Simulation summary

* Cs₂V₂O₅ (C2/m, #12): r2SCAN+U shifted to the HSE06 gap onset of direct absorption at 1 per μm 3.32 eV, computed onset above band gap 0.14 eV, onset of direct absorption at 10 per μm 3.42 eV, direct absorption at 589 nm 0.00 per μm, efficiency of an ideal solar cell 0.5 μm thick by direct absorption 2.0 %
* MgIn₂SnO₆ (R3, #146): r2SCAN shifted to the HSE06 gap onset of direct absorption at 1 per μm 3.84 eV, computed onset above band gap 0.39 eV, onset of direct absorption at 10 per μm 4.47 eV, direct absorption at 589 nm 0.00 per μm, efficiency of an ideal solar cell 0.5 μm thick by direct absorption 0.5 %
* Na₂(SH)Br (P2₁/m, #11): r2SCAN shifted to the HSE06 gap onset of direct absorption at 1 per μm 4.70 eV, computed onset above band gap 0.21 eV, onset of direct absorption at 10 per μm 5.86 eV, direct absorption at 589 nm 0.00 per μm, efficiency of an ideal solar cell 0.5 μm thick by direct absorption 0.0 %
* Cs₄(HSeO₄)(HSO₄)₃ (P1, #1): r2SCAN shifted to the HSE06 gap onset of direct absorption at 1 per μm 6.94 eV, computed onset above band gap 0.63 eV, onset of direct absorption at 10 per μm 8.01 eV, direct absorption at 589 nm 0.00 per μm, efficiency of an ideal solar cell 0.5 μm thick by direct absorption 0.0 %
* FrBi4F13 (I-4): r2SCAN shifted to the HSE06 gap onset of direct absorption at 1 per μm 6.69 eV, computed onset above band gap 0.28 eV, onset of direct absorption at 10 per μm 6.94 eV, direct absorption at 589 nm 0.00 per μm, efficiency of an ideal solar cell 0.5 μm thick by direct absorption 0.0 %
* C₁₂H₂₂O₄ (P1̄, #2): r2SCAN+rVV10 shifted to the HSE06 gap onset of direct absorption at 1 per μm 7.05 eV, computed onset above band gap 0.19 eV, onset of direct absorption at 10 per μm 8.81 eV, direct absorption at 589 nm 0.00 per μm, efficiency of an ideal solar cell 0.5 μm thick by direct absorption 0.0 %
* FrB₃H₈ (Cmcm, #63): r2SCAN+rVV10 shifted to the HSE06 gap onset of direct absorption at 1 per μm 7.38 eV, computed onset above band gap 0.27 eV, onset of direct absorption at 10 per μm 7.46 eV, direct absorption at 589 nm 0.00 per μm, efficiency of an ideal solar cell 0.5 μm thick by direct absorption 0.0 %
* C₂H₅N₁₁O₂ (P1̄, #2): r2SCAN+rVV10 shifted to the HSE06 gap onset of direct absorption at 1 per μm 3.30 eV, computed onset above band gap 0.01 eV, onset of direct absorption at 10 per μm 4.83 eV, direct absorption at 589 nm 0.00 per μm, efficiency of an ideal solar cell 0.5 μm thick by direct absorption 1.5 %
* Hf₂ON₂ (P1, #1): r2SCAN shifted to the HSE06 gap onset of direct absorption at 1 per μm 3.77 eV, computed onset above band gap 0.56 eV, onset of direct absorption at 10 per μm 4.24 eV, direct absorption at 589 nm 0.00 per μm, efficiency of an ideal solar cell 0.5 μm thick by direct absorption 0.6 %
* Cs₂PuF₆ (P3̄m1, #164): r2SCAN shifted to the HSE06 gap onset of direct absorption at 1 per μm 6.89 eV, computed onset above band gap 2.91 eV, onset of direct absorption at 10 per μm 7.66 eV, direct absorption at 589 nm 0.00 per μm, efficiency of an ideal solar cell 0.5 μm thick by direct absorption 0.0 %
* Cu₂Pt(NH₃)₂(CN)₆ (P3̄m1, #164): r2SCAN+rVV10 shifted to the HSE06 gap onset of direct absorption at 1 per μm 3.85 eV, computed onset above band gap 0.01 eV, onset of direct absorption at 10 per μm 3.96 eV, direct absorption at 589 nm 0.00 per μm, efficiency of an ideal solar cell 0.5 μm thick by direct absorption 0.2 %
* zinc orthosilicate-IV: r2SCAN shifted to the HSE06 gap onset of direct absorption at 1 per μm 4.95 eV, computed onset above band gap 0.30 eV, onset of direct absorption at 10 per μm 5.88 eV, direct absorption at 589 nm 0.00 per μm, efficiency of an ideal solar cell 0.5 μm thick by direct absorption 0.0 %